[DFT-HSE06] Ca7H12At2 (P-6): computed direct gap Eg^dir = 4.31 eV, computed energy gap including spin-orbit interaction = 3.28 eV, computed lowest direct energy gap with spin–orbit effects = 3.83 eV
[DFT-r2SCAN] Fe₄Ni₇Rh (P1̄): magnetic moment at the Rh site = 0.69 μ_B
[DFT-r2SCAN] Pr2Ta3O8Se2 (Pnnm): density of states effective mass for electrons = 8.4 mₑ, effective density of states for electrons at T = 300 K = 6.1e+20 per cm³, CB1–CB2 separation = 0.00 eV, effective mass (holes) = 47 mₑ, m*_DOS,h = 17 mₑ, effective valence band density of states (300 K) = 1.8e+21 per cm³
[r²SCAN shifted to the HSE06 gap] BaLaCuTiO₆ (Pmma): refractive index at 589 nm for light polarized along a = 3.73, n (E ∥ b, λ = 589 nm) = 4.44, refractive index n in the crystallographic c direction at λ = 589 nm = 3.46
[r²SCAN+rVV10] Rb₂HgAuI₆ (C2/m): effective electron mass in the b direction = 0.34 mₑ, conduction-band effective mass at 14° from the c axis = 5.8 mₑ, electron effective mass at 14° from the normal to the bc plane = 17 mₑ
[DFT-r2SCAN] K₃ScCr₂Se₆ (C2/m): electron effective mass along a direction 13° from [100] = 1.3 mₑ, effective electron mass in the b direction = 1.8 mₑ, effective electron mass at 13° to the ab-plane normal = 3.3 mₑ
[DFT-r2SCAN] NaAlMo2O8 (P-3m1): nearest-neighbour Mo–O distance = 1.72 angstrom, nearest-neighbour Al–O distance = 1.88 angstrom, nearest-neighbour Na–O distance = 2.51 angstrom
[DFT-r2SCAN] Ba₆RhPt₂Ag (R3): elastic modulus c15 = 1.8 GPa